DFT results

Within PBEsol on r²SCAN geometries, Ga at an Ti site in a-Ti38B25N37 (unweighted average over sites) (remark: not checked against measurements; a learned potential made the glass; some hops end in hardly any well; sites were chosen for an easy hop of the host's atom) is found to have a jump barrier into an adjacent titanium vacancy of 0.51 eV and an Ea(vacancy hop) − Ea(Ti self-hop), from barrier difference minus vacancy binding of -0.80 eV.

Within r²SCAN+rVV10, the reaction Si-H + HCl → Si-Cl + H2 of one molecule with one Si-H bond in hydrogenated amorphous silicon (a-Si:H) containing 10% hydrogen (H12Si108 supercell) (at one 1.5 Å bond picked for a low product, with the attacked Si bonded to 1 H and 3 Si, and the leaving H to 1 Si, in the product) (remark: a learned potential made the glass) is found to have a separation between the Si under attack and the incoming molecule's Cl of 2.10 angstrom.

Ca incorporated on the La sublattice paired with Hf incorporated on the Al sublattice in rhombohedral LAO (space group R-3c) (lowest-energy configuration for each charge state) was studied in HSEsol (remark: rough, as the host's stress is far from linear; depends on the cell's size; not checked against measurements), where its d(ET − EV)/dp, +1/0 level equals -7 meV/GPa and its d[EC − ε(+1/0)]/dP equals -4 meV/GPa.

one Cs atom on a free-standing 1H-MoTe2 sheet with an isolated Mo vacancy (adatom at its binding site) was studied in r²SCAN+rVV10, where its QB(Cs) equals 0.86 e, its atomic moment of cesium by Hirshfeld analysis equals 0.03 Bohr magnetons, its total spin moment M_tot equals 5 Bohr magnetons and its r_min(Cs–Te) equals 3.71 angstrom.

Within RPBE on r²SCAN geometries, Cr incorporated on the Ni sublattice in trinickel silicide (space group Pm-3m) (remark: not checked against measurements) is found to have a solution energy of Cr relative to bulk Cr and bulk Ni of 0.77 eV.

Within r²SCAN+rVV10//rev-vdW-DF2, H2* → 2 H* on PF3-precovered Mo(110) (3.6 PF3/nm²) (slab cell with a surface area of 1.12 nm²) (remark: the same calculation in rev-vdW-DF2 missed its lab check on clean surfaces' barriers; the clean surface's value is doubtful; the top lies below the separated reactants or products) is found to have a change in transition-state energy from the clean surface, with both energies relative to the gas of -0.07 eV.

Si–Ge bond cleavage in SiH(OH)2-GeH3 (a cluster model of SiGe) by NH2O⁻ in aqueous solution (microsolvated by 3 extra waters, 1 mol/L etchant, associative route) was studied in PBE0-D3(BJ)/SMD//B3LYP-D4 (remark: this method missed its lab check), where its relative free energy of the product complex (PC) at 25 °C, with the sum of the isolated reactants set to zero equals -92.3 kJ mol⁻¹.

Within r²SCAN-D4/SMD//B3LYP-D4 with no outer waters, the aqueous conversion of [Fe(CN)2(H2O)4]⁺ (octahedral, doublet, ligand bound by 2 C) to [Fe(CN)2(H2O)4]⁺ (octahedral, sextet, ligand bound by 2 C) (ligand, in any protonation state: cyanide) (remark: not checked against measurements) is found to have a ΔG° at 25 °C of 12.2 kJ mol⁻¹.

Interstitial Pt in InAl3P4 (space group P-43m) (an ordered alloy) was studied in HSE, where its r_min(Pt–P), charge state q = +2 equals 2.15 angstrom, its r_min(Pt–P), charge state q = +1 equals 2.22 angstrom and its r_min(Pt–P), charge state q = 0 equals 2.31 angstrom.

the [Al(C2H4NO2)(H2O)4]2+ cation in aqueous media (octahedral, singlet, ligand bound by 1 amine N and 1 carboxyl O; ligand, in any protonation state: glycinate) was studied in ωB97M-V/SMD//B3LYP-D4 with no outer waters, where its highest occupied orbital eigenvalue εH equals -10.554 eV, its LUMO energy (may be a diffuse state) equals 0.304 eV, its continuum solvation energy equals -1065.5 kJ mol⁻¹ and its dipole moment about the center of mass equals 22.75 D.

the reaction Ti(CH3)2Cp2* → Ti(CH3)Cp2* + CH3* on N/Ti-terminated TiN(100) was studied in RPBE//rev-vdW-DF2 (remark: the barrier may be too low, as DFT didn't follow the whole path; the reactant is unbound in this method, so this means little; the top lies below the separated reactants or products), where its activation energy (Ea) relative to the adsorbed reactant state equals 0.28 eV.

Al(N(CH3)2)3 adsorbed on Al-terminated RuAl(100) precovered with 1.9 chd per nm² (1.61 nm² cell, chd: 1,3-cyclohexadiene) was studied in rev-vdW-DF2 (remark: this method missed its lab check on clean surfaces), where its adsorbate binding energy (negative = attractive) equals -1.31 eV and its change in adsorption energy relative to the clean surface (positive = weaker binding) equals 1.65 eV.

Within r²SCAN+rVV10 on rev-vdW-DF2 geometries, an ordered monolayer of the carboxylic acid C13H26O2 (R-COOH → RCOO* + H*, R = dodecyl, H* on a surface anion) on bare Ga2O3(010) in its β phase (4.37 molecules per square nanometre, with 3 in the computational cell) (remark: this kind of calculation missed its lab check; such changes were mostly too negative) is found to have a Φ_coated − Φ_uncoated (step in E_vac at zero band bending) of -1.71 eV.

the third transition state in the aqueous cleavage of the Ge-N bond of GeF3-NH2 (a cluster model of the oxidised surface of a nitride of Ge) by OH⁻ (3 further explicit waters, etchant at 1 mol/L, associative path; at this point: 2 H transfers) was studied in B3LYP-D4/C-PCM, where its distance between the central Ge and the leaving N equals 1.937 angstrom and its absolute value of the imaginary frequency equals 1041 cm-1.

Within HSE06 (relaxed in HSE06), oxygen vacancy (V_O) in amorphous indium hafnium oxide with In:Hf = 5:1 (mean over sites, Fermi level at the conduction band minimum, against ½O2) (remark: a learned potential made the glass; not checked against measurements) is found to have a formation energy of the defect in the +2 charge state of 2.65 eV.

CHC adsorbed on Al/Ir-terminated IrAl(110) precovered with 15.6 Al per nm² (1.02 nm² cell) was studied in rev-vdW-DF2, where its minimum bond length from adsorbed-species carbon to surface aluminum equals 1.86 angstrom, its internal C-C bond length of the adsorbate equals 1.44 angstrom and its d_C–H of the adsorbed species equals 1.10 angstrom.

Within LC-ωPBE-D3(BJ)/SMD//B3LYP-D4, aqueous-phase oxidation of the Ge-Ge bond of GeH(GeH3)(OH)-GeH3 (Ge cluster model) by H2O2 + HCl (microsolvated by 3 additional waters, 1 M etchant with its components preassociated, oxidation via a stepwise route) (remark: this method missed its lab check; the change with temperature is unreliable; ωB97M-V's barriers for Ge and SiGe are far above those from measured etch rates) is found to have a log10 of the Eyring rate constant per bond (s⁻¹) at 80 °C and 1 M preassociated etchant of -9.5.

Within r²SCAN molecular dynamics, the O PKA in IGZO (Ga/Zn-ordered layered cell with b shortest and c longest, coordinated by 2 Ga and 2 Zn, 182-atom cell at 0 K, launched roughly opposite one of its bonds (≈3° off), 62° off the closest bond direction, 102° to c, missing the O atom 4.2 Å downrange by 1.0 Å, one MD trajectory at 15.7 eV recoil energy) (remark: may be off, as a trajectory didn't conserve energy well) is found to have a PKA displacement at t = 313.59 fs of 3.55 angstrom and a PKA displacement at t = 467.34 fs of 3.83 angstrom.

aqueous-phase Si–H bond breaking induced by F⁻ in the SiH(SiH3)2–H cluster representing Si (1 M etchant, no further explicit water, associative path) was studied in r²SCAN-D4/SMD//B3LYP-D4 (remark: this method missed its lab check; the change with temperature is unreliable; rough, as its top isn't a saddle; with so few waters the barrier may be far off), where its log10 k (Eyring, per bond, k in s⁻¹, 80 °C, 1 M etchant) equals -0.7.

Within RPBE//rev-vdW-DF2, adsorbed SiH3CH3 on tetragonal MoSi2(112) (Si termination, 6.5 Br/nm² preadsorbed) (slab cell with a surface area of 1.24 nm²) (remark: the same calculation in rev-vdW-DF2 missed its lab check on clean surfaces; the surface itself rearranges; the layer has a lower arrangement that the search missed) is found to have an adsorbate binding energy (negative = attractive) of 0.31 eV and a change in adsorption energy relative to the clean surface (positive = weaker binding) of 0.17 eV.

Within RPBE on rescaled PBEsol geometries, adsorbed Br* on the (0001) facet of ruthenium metal (space group P63/mmc) (A step (close-packed, square microfacet) of the unreconstructed stepped (01-19) surface, 10.5 Å mean terrace width, A/B steps alternating, 1 Br every 8.1 Å along the step) (remark: the same calculation in r2SCAN+rVV10 missed its lab check) is found to have a step binding energy (most stable step site vs. most stable terrace site, positive if the step is favored) of 0.29 eV, a change in step formation energy per unit length when Br moves from a terrace site to a step site of -36 meV/Å, a base-10 logarithm of the occupation of the most favourable step site relative to the most favourable terrace site (dilute Boltzmann approximation, 25 °C) of 4.9, a base-10 logarithm of the occupation of the most favourable step site relative to the most favourable terrace site (dilute Boltzmann approximation, 200 °C) of 3.1 and a base-10 logarithm of the occupation of the most favourable step site relative to the most favourable terrace site (dilute Boltzmann approximation, 400 °C) of 2.2.

An O atom (bonded to 1 Ga and 3 Zn; to 4 Zn without the defect; 3.80 Å from the defect) at interstitial H (charge -1; as a hydroxyl; nearest metals Ga at 2.4 Å, Ga at 2.6 Å, Zn at 2.6 Å, Zn at 2.8 Å and Zn at 3.0 Å) in a-Ga-Zn-O (cation ratio Ga:Zn = 1:2) was studied in r²SCAN (remark: not checked against measurements; a learned potential made the glass; metals trap two of the electrons, and in HSE06 such forms are almost never as stable as charge +1; without the cell's charged background, about 0.2 eV higher per unit of positive charge; with the core hole its sign may differ), where its initial-state O 1s core-level binding energy shift relative to the O average in the defect-free film equals -0.01 eV and its initial-state chemical shift of the O 1s XPS binding energy from the same atom's defect-free value equals -0.20 eV.

Within r²SCAN, a near-interface V_As in a pseudomorphic In0.5Ga0.5As/InP(001) heterostructure (distance into In0.5Ga0.5As from interface 1: 6.6 Å, first coordination shell of 2 Ga and 2 In) (remark: one site in one model; the defect moves or rebonds away from this site; not converged with the cell's size; the same calculation in HSE06 missed its lab check) is found to have an effective correlation energy U for defect charge q = -2 of -0.12 eV.

an N vacancy plus H close to the interface between SiO2 and the (1-100) face of GaN (0.5 angstroms inside the GaN from interface 1) was studied in TASK (remark: one site in one model; includes a wider rearrangement of the stack; its depth differs with its charge; the same calculation in HSE06 missed its lab check), where its E(+2/+1) − EV, with EV of GaN equals 1.92 eV and its E(+1/0) − EV, with EV of GaN equals 1.52 eV.

Cr diffusion by exchange with a vacancy in rhodium aluminide (space group Pm-3m) (substitutional on the Rh site, paired with V_Rh) was studied in RPBE on r²SCAN geometries (remark: not checked against measurements; an upper bound; activation energies built on it missed their lab check), where its migration energy for three-dimensional diffusion equals 3.24 eV and its highest transition-state energy among the impurity hops, referenced to the ground-state impurity–vacancy complex equals 2.81 eV.

Within DD-PBE0 on HSE06 geometries, Mg incorporated on the Ga sublattice paired with P incorporated on the N sublattice in gallium(III) nitride (charge 0, spin 1/2, about C3v symmetry, nucleus: Ga with 3 N at 1.92 to 1.95 Å and 1 P at 2.23 Å, 2.23 Å from the atom with the most spin, mean of 3 alike) (remark: the sign means little, as η is near 1) is found to have a CQ(⁶⁹Ga) of 11.2 MHz.

dissociation of adsorbed MoO2Br2 into MoO2Br* and Br* on Si-terminated Mo5Si3(110) was studied in optB88-vdW//rev-vdW-DF2 (remark: this method puts whole depositions too far uphill), where its reaction energy with each species adsorbed separately equals -0.81 eV.

Within r²SCAN, an In atom (neighbours O at 2.13, 2.16, 2.21, 2.22, 2.25 and 2.29 Å; nearest metal Zn at 3.09 Å; 4.9 Å from the defect) at an O vacancy with one H 2.3 Å away (charge 0; as H on metal; the missing O was bonded to 3 In; the metals nearest to the vacant site are In at 1.9 Å, In at 2.1 Å, In at 2.2 Å, In at 2.9 Å and In at 3.3 Å) in amorphous In-Zn oxide (In:Zn = 5:1) (remark: a learned potential made the glass; it may ionize in a larger cell; this form is never the stable one in HSE06) is found to have a s-like net spin within the atom's PAW radius of 0.003 electrons, a l = 1 projected spin population in the atom's PAW augmentation sphere of 0.002 electrons and a d contribution to the atomic spin moment inside the PAW sphere of 0.001 electrons.

an extra Rh atom in amorphous ZrO2 (charge +1, mean over cells' lowest sites) was studied in r²SCAN (remark: a learned potential made the glass), where its QB(Rh) equals 0.57 e and its total spin moment M_tot equals 0.0 Bohr magnetons.

The In PKA in indium(III) phosphide (space group F-43m) (15.7 eV PKA bonded to 4 P, 144-atom supercell, 0 K, recoil along [0.27 -0.77 1], 48° from the direction to a bonded neighbor, impact parameter 1.0 Å relative to the In atom 4.0 Å ahead, single trajectory) was studied in r²SCAN (remark: not checked against measurements), where its excess potential energy ΔE_pot over the pristine lattice at the trajectory's highest-energy snapshot equals 12.05 eV.

Within r²SCAN, niobium trialuminide (space group I4/mmm) (D0₂₂, uniaxial tension along [001], other stresses relaxed) (remark: past the first instability in r2SCAN) is found to have a transverse strain ε⊥ orthogonal to [100] and the load under an applied tensile strain of 17.5% of -1.2 %, a transverse strain ε⊥ orthogonal to [100] and the load under an applied tensile strain of 20% of -1.3 %, a transverse strain ε⊥ orthogonal to [100] and the load under an applied tensile strain of 22.5% of -1.5 %, a transverse strain ε⊥ orthogonal to [100] and the load under an applied tensile strain of 25% of -1.6 %, a transverse strain ε⊥ orthogonal to [100] and the load under an applied tensile strain of 27.5% of -1.7 % and a transverse strain ε⊥ orthogonal to [100] and the load under an applied tensile strain of 30% of -1.8 %.

A surface O atom (bonded to Hf, and to O of the adsorbate; 0.1 Å below the adsorbate-free surface's top heavy atom) beside intact adsorbed RuO4 on clean monoclinic HfO2(001) surface (coverage = 0.95/nm2) was studied in PBEsol ΔSCF on r²SCAN+rVV10 geometries (remark: its lab check passed, but had no case like this; the surface is metastable, as it has a lower form; a bond of the surface opens; less sure, as electrons probably drifted into a level that the hole pulls down), where its O 1s BE (vs. E_vac of the adsorbate-free surface, one-point calibration to experiment) equals 537.65 eV and its O 1s core-level shift with respect to the substrate line equals 1.47 eV.